According to hybrid DFT (HSE06), the tetragonal intermetallic Ta4Rh5In(1 1 0) surface (P4/mmm) (8.1 Å thick layer) has an electron work function of 4.48 eV.